crystal  case  theory  remark  electric quadrupole interaction constant C_Q(⁶⁷Zn) [MHz]  EFG asymmetry parameter η
amorphous indium zinc oxide with an atomic In:Zn ratio of 1:5  Zn atom (bonded to 4 O; 2.72 Å from the defect) at interstitial H (charge -1; as H on metal; nearest metals Zn at 1.7 Å, Zn at 1.8 Å, Zn at 2.2 Å, Zn at 2.7 Å and Zn at 2.7 Å)  r2SCAN  such values missed their lab check; a learned potential made the glass; usually not the lowest form at this charge  44.4  0.22